the Ga5As4Sb (100) surface (I-4) (slab thickness = 18.2 Å) was studied in HSE06, where its ionization energy equals 4.91 eV.
the NaTmS2O8 (010) surface (P2_1/m) (slab thickness = 3.4 Å) was studied in HISS, where its ionization energy equals 8.97 eV.
the Ga3N2P (100) surface (Imm2) (slab thickness = 10.2 Å) was studied in r2SCAN, where its ionization energy equals 5.64 eV.
the RbNaZnS2 (100) surface (C2/c) (slab thickness = 10.1 Å) was studied in MS1, where its ionization energy equals 4.92 eV.
Within PBEsol, the MgCd4S5 (11-20) surface (R3m) (slab thickness = 6.2 Å) is found to have an ionization energy of 5.92 eV.
The (110) surface of TiPtO4 (I41md) (13.8 Å film) was studied in PBEsol, where its ionization energy equals 6.88 eV.
Within HISS, the GaAl3As3Sb (11-20) surface (P3m1) (slab thickness = 4.1 Å) is found to have an ionization energy of 6.21 eV.
the Li2AgAsS4 (100) surface (I-42m) (slab thickness = 13.9 Å) was studied in r²SCAN+rVV10, where its ionization energy equals 6.00 eV.
the In2Al2AsSb3 (11-20) surface (P3m1) (slab thickness = 6.6 Å) was studied in LDA, where its ionization energy equals 5.11 eV.
The (11-20) surface of Ge2SeTe (R3m) (8.2 Å film) was studied in PBEsol, where its ionization energy equals 4.72 eV.
The (010) surface of Rb5H3Cl2 (C2/m) (6.5 Å film) was studied in HSE12s (remark: doubtful: the cells may differ in a second way, such as a distortion that only some of them made, so their differences needn't come from the stated change), where its ionization energy equals 4.04 eV.
the LiC2HO2 (010) surface (P-1) (slab thickness = 14.1 Å) was studied in HSE06@PBE, where its ionization energy equals 7.30 eV.
Within r2SCAN, the (010) surface of Ga4N2PAs (Cm) (3.5 Å film) is found to have an ionization energy of 5.62 eV.
the Rb2RhCo2S4 (110) surface (Fmmm) (slab thickness = 9.8 Å) was studied in HSE06, where its ionization energy equals 4.15 eV.
An ultrathin sheet of WSSe (Pnnm) (2-layer) was studied in sX-LDA, where its ionization energy equals 5.63 eV.
Within HSE06, the (11-20) surface of KHS (R3m) (12.3 Å film) is found to have an ionization energy of 5.51 eV.
Within SCAN, the In2SbBi (110) surface (I-42d) (slab thickness = 9.4 Å) is found to have an ionization energy of 4.47 eV.
Within LDA, an ultrathin sheet of In5Ga3Te4Se4 (Cm) (2-layer) (remark: doubtful) is found to have an ionization energy of 5.16 eV.
The (100) surface of CaMgGe (P4/nmm) (13.1 Å film) was studied in BEEF-vdW, where its ionization energy equals 3.45 eV.
A sheet of AsO2 was studied in LDA, where its ionization energy equals 8.45 eV.
Within HSE12s, the Cd3S2Se (10-10) surface (P6_3mc) (slab thickness = 7.3 Å) is found to have an ionization energy of 6.38 eV.
Within HSEsol, the (100) surface of NaCoF3 (Pnma) (11.2 Å film) (remark: not the ground state) is found to have an ionization energy of 6.87 eV.
Within LDA, the (110) surface of Cd2OTe (I-42d) (4.1 Å film) is found to have an ionization energy of 5.91 eV.
Within HISS, an ultrathin sheet of Ge6SnSe8 is found to have an ionization energy of 6.03 eV.
Within HSE06, the Rb3Cd2Cl7 (001) surface (I4/mmm) (slab thickness = 13.1 Å) is found to have an ionization energy of 6.82 eV.
Within PBEsol, the Hg3STe2 (100) surface (Cmc2_1) (slab thickness = 6.7 Å) is found to have an ionization energy of 5.38 eV.
Within HSE06+D3, an ultrathin sheet of AuAsTe (Pca2_1) (1 monolayer) is found to have an ionization energy of 5.03 eV.
the trirutile-type NiTa2O6 (100) surface (slab thickness = 9.5 Å) was studied in r2SCAN, where its ionization energy equals 7.49 eV.
the LuScO3 (11-20) surface (P6_3/mmc) (slab thickness = 5.3 Å) was studied in TM, where its ionization energy equals 4.57 eV.
The (11-20) surface of KAsF6 (R-3m) (11.2 Å film) was studied in HISS, where its ionization energy equals 12.23 eV.
Within HSE06, the double perovskite NaBa2O6I (110) surface (slab thickness = 5.9 Å) is found to have an ionization energy of 6.39 eV.
Within PBEsol, the Ba2AuN (11-20) surface (R-3m) (slab thickness = 18.0 Å) is found to have an ionization energy of 2.57 eV.